Calculated properties

Formula & Method & Remark & Computed Eg (Tauc) [eV] & Refractive index at 633 nm \\
\hline
non-crystalline Si0.61La0.39O1.805 & r²SCAN+U with HSE06's shift & a learned potential made the glass & 6.249 & 1.748 \\